ReMoHfWSe8 (space group Pmm2) by r2SCAN+rVV10 => average DOS within approximately ±0.4 eV of the Fermi level 0.360 states/eV per atom, spin polarisation near the Fermi level 10.24 %
NaTlO2 (space group R-3m) by r2SCAN => calculated widest gap in the density of states around EF 1.034 eV, calculated E_LUMO − E_HOMO 1.034 eV